{"compound": "InGa2AlP4", "space_group": "Pmm2", "system": "neutral P-on-In antisite, 32-atom cell, from the pure elements", "method": "MACE-MPA-0 (machine-learned potential)", "defect formation enthalpy ΔHf [eV]": 1.76}
{"compound": "Al2PAs", "space_group": "C2/m", "system": "neutral P vacancy, 32-atom cell, from the pure elements", "method": "HSE06", "remark": "doubtful: it includes the strain energy of another functional's geometry", "defect formation enthalpy ΔHf [eV]": 1.90}